First-principles data

r2SCAN-D4//ωB97X-D3(BJ) predicts that the gas-phase dissociative ionization e⁻ + HfI(NMe2) → Hf(NMe2)⁺ + I + 2 e⁻ (remark: not checked against measurements) has a minimum energy thermochemically required for the reaction at 0 K of 9.67 eV.
B2GP-PLYP-D3(BJ)//ωB97X-D3(BJ) gives the gas-phase ion-pair formation e⁻ + Me2SO2 → CH3SO2⁻ + CH3⁺ + e⁻ (parent molecule: dimethyl sulfone) (remark: not checked against measurements) a minimum energy thermochemically required for the reaction at 0 K of 10.30 eV.
ωB97M-V//ωB97X-D3(BJ) gives the formation of the CO⁺/FeCl₂(CO)₂⁻ ion pair in electron collisions with free FeCl₂(CO)₃ molecules (remark: not checked against measurements; far from the other functionals; a ground state's spin is unsure) a minimum energy thermochemically required for the reaction at 0 K of 12.03 eV.
B2GP-PLYP-D3(BJ)//ωB97X-D3(BJ) gives the gas-phase ion-pair formation e⁻ + Mg(NEtMe)(OH) → Mg(NEtMe)⁺ (rearranged) + OH⁻ + e⁻ (remark: not checked against measurements) a minimum energy thermochemically required for the reaction at 0 K of 9.57 eV.
B2GP-PLYP-D3(BJ)//ωB97X-D3(BJ) gives the gas-phase dissociative ionization e⁻ + AsH2(SMe) → AsH(SMe) + H⁺ + 2 e⁻ (remark: not checked against measurements) a minimum energy thermochemically required for the reaction at 0 K of 16.33 eV.
B2GP-PLYP-D3(BJ)//ωB97X-D3(BJ) predicts that the gas-phase ion-pair formation e⁻ + AlH(NMe2)2 → Al(NMe2)2⁺ + H⁻ + e⁻ (remark: not checked against measurements) has a minimum energy thermochemically required for the reaction at 0 K of 9.33 eV.
r2SCAN-D4//ωB97X-D3(BJ) gives dissociative electron ionisation of an isolated FeCl₂(CO) molecule giving neutral FeCl(CO), Cl⁺ and 2 outgoing electrons (remark: not checked against measurements) a minimum energy thermochemically required for the reaction at 0 K of 16.39 eV.
B2GP-PLYP-D3(BJ)//ωB97X-D3(BJ) predicts that the gas-phase dissociative electron attachment e⁻ + BF(OH2) → B(OH2) + F⁻ (remark: not checked against measurements; the neutral has a lower form) has a minimum energy thermochemically required for the reaction at 0 K of 4.23 eV.